Simulation summary

LaZnSi (I-4m2) by MACE-MPA-0 (machine-learned potential) -> lowest Γ-point phonon frequency excluding acoustic modes (imaginary reported as negative) 93.69 cm⁻¹
NiSi (Pmmn), (100) surface, 5.9 Å film by r2SCAN -> surface energy γ 1.62 J/m²
Mg2Sc2Ir4B (I4/mmm), (101) surface, 18.7 Å film by GAM (remark: doubtful: it includes the strain energy of another functional's geometry) -> surface energy γ 1.59 J/m²
InSn2, (001) film, about 7 Å thick by sX-LDA (remark: doubtful) -> density of states within about 0.2 eV of the Fermi energy 0.669 states/eV per atom